amorphous InGaZnO4, O atom (bonded to 2 In and 2 Zn; 2.75 Å from the defect) at interstitial H (charge +1; as a hydroxyl; nearest metals Zn at 2.5 Å, Zn at 2.5 Å, In at 2.6 Å, In at 2.8 Å and In at 3.1 Å); DFT (r2SCAN) (remark: not checked against measurements; a learned potential made the glass; includes a lasting rearrangement of the glass; without the cell's charged background, about 0.2 eV higher per unit of positive charge; with the core hole its sign may differ); initial-state O 1s binding-energy shift (relative to its element's mean in the defect-free film): -0.42 eV; initial-state O 1s binding-energy shift (relative to the same atom without the defect): 0.05 eV